[r2SCAN meta-GGA] LaAg2Bi2 in P4/nmm: density ρ = 9.25 g/cc, energy above the convex hull of competing phases = 217 meV per atom, atomisation energy per atom = 3.18 eV atom⁻¹, DOS at EF = 0.36 per eV per atom
[r2SCAN+rVV10] Nb₃WSe₈ in P6₃/mmc: enthalpy of formation = -0.90 eV atom⁻¹
[r2SCAN+rVV10] Zn₂SiO₄ (zinc silicate) in I4̄2d: bulk elastic modulus = 151 GPa
[HSE06 hybrid DFT] MgSnAsP in I212121: magnetic moment = 0.00 μ_B/atom